Within r²SCAN+rVV10, the reaction (O)2Si(SiCl3)Cl* + H2O → (O)2Si(SiCl3)(OH)* + HCl (co-reactant's ligand exchange; following O-H* + Si2Cl6 → O-Si(SiCl3)Cl2* + HCl and then O-H* + O-Si(SiCl3)Cl2* → (O)2Si(SiCl3)Cl* + HCl; the grafted Si is bonded to two O of the surface; SiCl3 = trichlorosilyl) on amorphous SiO2 with a surface OH density of 4.1 nm⁻² (1.45 nm² cell) (remark: one patch of a glass that a learned potential made) is found to have a computed thin-slab band gap including surface states after the reaction and removal of any gaseous product of 5.49 eV.